Computed values

1. scandium silver indium oxide ScAg2InO4 [No. 164]: MACE-MPA-0 (machine-learned potential) lowest zone-center optical phonon frequency (negative if imaginary) 34.01 1/cm